Calculated properties

| crystal | space group | system | functional | remark | formation energy [eV] |
|---|---|---|---|---|---|
| Sn3GaPt12 | #123 | neutral Pt-site vacancy (V_Pt) (site 5 of 5), 32-atom supercell, elemental reference states | SOGGA | doubtful: it includes the strain energy of another functional's geometry | 1.05 |
| HfCu2Ba2S5 | #12 | neutral Cu-site vacancy (V_Cu), 30-atom supercell, elemental reference states | PBEsol | - | 0.99 |
| InNi8Sc3 | #156 | neutral Ni-site vacancy (V_Ni) (site 1 of 4), 36-atom supercell, elemental reference states | HSE06 | doubtful: it includes the strain energy of another functional's geometry | 1.60 |
| SnAg3 | #194 | neutral N interstitial (N_i), supercell of 24 atoms, under tin-rich conditions | r2SCAN | - | 2.81 |
| Zr6C3N2 | #12 | neutral N-site vacancy (V_N), 33-atom supercell, elemental reference states | r2SCAN+SOC | - | 3.99 |
| AlCo2Mo | #123 | neutral C interstitial (C_i), 32-atom supercell, elemental reference states | PBEsol | - | 0.38 |
| In8AgCa2 | #123 | neutral In self-interstitial (In_i), 44-atom supercell, elemental reference states | PBEsol | doubtful | 0.32 |
| Mg2STe | I-42d | neutral Te-on-S antisite, 32-atom cell, from the pure elements | r2SCAN | - | 1.37 |
| ordered Si0.5Ge0.5 | #146 | neutral Ge-site vacancy (V_Ge) (next to 4 Si), supercell of 32 atoms, under silicon-rich conditions | LDA | doubtful: it includes the strain energy of another functional's geometry | 1.87 |
| filled skutterudite Ru4CeP12 | - | neutral Ru-site vacancy (V_Ru), 34-atom supercell, elemental reference states | HSE06 | doubtful: it includes the strain energy of another functional's geometry | 6.73 |
| SnCdCl6 | #148 | neutral Cd self-interstitial (Cd_i), 32-atom supercell, elemental reference states | vdW-DF | doubtful: it includes the strain energy of another functional's geometry | -0.79 |
| ZnSrC2N4 | #11 | neutral Zn-site vacancy (V_Zn), 32-atom supercell, elemental reference states | LDA | doubtful: it includes the strain energy of another functional's geometry | 4.90 |
| Hf9Re4O3 | P63/mmc | neutral Re interstitial, 32-atom cell, from the pure elements | PBEsol | - | 1.12 |
| AgCo7Ta4 | #166 | neutral Ta-site vacancy (V_Ta) (next to 3 Ag, 9 Co and 4 Ta), 36-atom supercell, elemental reference states | r2SCAN | - | 2.04 |
| MoWTa2Se8 | #1 | neutral Ta-site vacancy (V_Ta) (site 1 of 2), 24-atom supercell, elemental reference states | r2SCAN | doubtful: it includes the strain energy of another functional's geometry | 4.78 |
| IrCo2Ni2Al5 | P4mm | neutral Co-on-Ir antisite, 40-atom cell, from the pure elements | PBEsol | - | 0.65 |
| Mg3Ga2GeO8 | Cm | neutral Mg-on-Ga antisite (site 2 of 2), 28-atom cell, from the pure elements | optPBE-vdW | doubtful: it includes the strain energy of another functional's geometry | 0.05 |
| SnIr2La5 | #69 | neutral La-site vacancy (V_La) (3-fold site), 32-atom supercell, elemental reference states | PBEsol | - | 1.87 |
| Zn3CdCsAs3 | #25 | neutral Cd self-interstitial (Cd_i), 32-atom supercell, elemental reference states | r2SCAN+SOC | doubtful: it includes the strain energy of another functional's geometry | 2.53 |
| Sr2CaZn3Sn4 | P-4m2 | neutral Zn-on-Sn antisite (site 2 of 3), 30-atom cell, from the pure elements | AM05 | doubtful: it includes the strain energy of another functional's geometry | 0.61 |
| HInO2 | #198 | neutral In-site vacancy (V_In), 64-atom supercell, elemental reference states | HSE06 | - | 8.24 |
| Ru2CoNiAl4 | P4/mmm | neutral Co vacancy, 32-atom cell, from the pure elements | PBEsol | - | 2.09 |
| VNaCs2I6 | #164 | neutral Cs self-interstitial (Cs_i), 30-atom supercell, elemental reference states | PET-OMat-S (machine-learned potential) | - | -1.65 |
| Ga2Au3Ba | #191 | neutral Ba-site vacancy (V_Ba), 36-atom supercell, elemental reference states | PET-MAD-S 1.6 (machine-learned potential) | - | 2.67 |